{"compound": "Tm3Co4Ni3B2", "space_group": "C2/m", "method": "DFT (PBE)", "remark": "4f moments left out", "net magnetization [μB/atom]": 0.00}
{"compound": "RaMgAcTaO6", "space_group": "No. 11", "method": "DFT (r2SCAN)", "net magnetization [μB/atom]": 0.00}
{"compound": "Cu3O4", "space_group": "No. 65", "method": "r²SCAN+rVV10", "net magnetization [μB/atom]": 0.14}
{"compound": "Li2Mg2GeO5", "space_group": "No. 4", "method": "DFT (PBEsol)", "net magnetization [μB/atom]": 0.00}
{"compound": "CsGdZnTe3", "space_group": "No. 63", "method": "hybrid DFT (HSE06)", "net magnetization [μB/atom]": 1.17}
{"compound": "Ca2SiO4", "space_group": "P-3m1", "method": "DFT (r2SCAN)", "net magnetization [μB/atom]": 0.00}
{"compound": "Sc2CoSb2", "space_group": "Pn-3m", "method": "DFT (r2SCAN)", "net magnetization [μB/atom]": 0.00}
{"compound": "La2NiRhO6", "space_group": "No. 12", "method": "r²SCAN+U", "remark": "the magnetic order is undecided", "net magnetization [μB/atom]": 0.30}
{"compound": "Ba3IrSi3N3", "space_group": "P63/m", "method": "DFT (r2SCAN)", "net magnetization [μB/atom]": 0.00}
{"compound": "MgPb5", "space_group": "Cmcm", "method": "DFT (r2SCAN)", "net magnetization [μB/atom]": 0.00}
{"compound": "BeMnF4", "space_group": "No. 63", "method": "DFT (PBE)", "net magnetization [μB/atom]": 0.00}
{"compound": "Zr3Pd3Bi4", "space_group": "No. 220", "method": "r²SCAN+rVV10", "net magnetization [μB/atom]": 0.00}